- TaMoCo$_4$Pt$_2$ in Amm2, point defect Ir$_{Co}$ (site 2 of 2), site fraction 1/16: PBEsol cell length a 4.218 Å, lattice constant b 5.386 Å, c 9.011 Å, ⟨d⟩ from the doped site to its 12 NNs 2.646 Å, volumetric strain based on volume per atom 1.219 %
- MgSc4Ag5 in P4/mmm: PBEsol volume per atom 19.1 Å³/atom